First-principles data

α-cristobalite SiO2(101) with a single-silanol surface concentration of 4.9 × 10¹⁴ cm⁻², reaction In-O-H* + Ti(OMe)4 → In-O-Ti(OMe)3* + MeOH (next cycle's ligand exchange; following O-H* + InMe3 → O-InMe2* + CH4 and then O-InMe2* + H2O → O-InMe(OH)* + CH4 and then O-InMe(OH)* + H2O → O-In(OH)2* + CH4; the grafted In is bonded to one O and one OH of the surface), calculated in a cell of 1.63 square nanometers
functional: transition-state theory on r2SCAN+rVV10
remark: this method missed its lab check on barriers; the products lie above the transition state; the starting surface has a lower form
log10 surface reaction rate constant (s⁻¹, from the adsorbed state, 100 °C): 1.8
log10 surface reaction rate constant (s⁻¹, from the adsorbed state, 200 °C): 4.3
log10 surface reaction rate constant (s⁻¹, from the adsorbed state, 300 °C): 5.8
log10 surface reaction rate constant (s⁻¹, from the adsorbed state, 400 °C): 7.0

ferroelectric orthorhombic HfO2, point defect W_Hf, total magnetization (μB): 3 for q = -1, 2 for q = -2
functional: r2SCAN
remark: one charge is never the lowest (negative U); such values missed their lab check
energy released on relaxing charge state -1 from the equilibrium geometry of charge state -2 to its own: 1.43 eV
S (q = -1, from the q = -2 geometry): 60
effective phonon frequency ħΩ for charge state -1 in the -1/-2 configuration coordinate diagram: 20 meV
effective phonon frequency ħΩ for charge state -2 in the -1/-2 configuration coordinate diagram: 21 meV
emission bandwidth at 0 K for hole capture by a center of charge -2: 0.49 eV

pristine (-111) facet of m-ZrO2, C atom (bonded to 3 H and N; C-N 1.43 Å) of intact adsorbed Ta(NMe2)5, adsorbed at a surface density of 0.75 × 10¹⁴ per cm²
functional: r2SCAN ΔSCF on r2SCAN+rVV10 geometries
remark: not checked against measurements; partly dissociated, with a bond stretched by over 18%
C 1s core-level shift vs. C bonded to 3 H and N in gas-phase Ta(NMe2)5: 0.09 eV
initial-state part of the C 1s shift (relative to C bonded to 3 H and N in gaseous Ta(NMe2)5): 1.42 eV
final-state (screening) part of the C 1s shift (relative to C bonded to 3 H and N in gaseous Ta(NMe2)5): -1.33 eV